Simulation summary

SnSi11 (Cm), -1.5% uniaxial strain along [001]; GGA-PBE (remark: doubtful); electron band mass 0.27 m0